Calculated properties

compound, symmetry, system, functional, remark, site spin magnetisation (Voronoi-cell integration) [electrons]
diamond cubic elemental silicon, #227, "substitutional cobalt dopant, charge 0, spin 1/2, about C3v symmetry, nucleus: Si with 4 Si at 2.35 to 2.36 Å, 5.91 Å from the atom with the most spin, mean of 3 alike", DD-PBE0 on HSE06 geometries, not fully relaxed; may be spin-contaminated, 0.017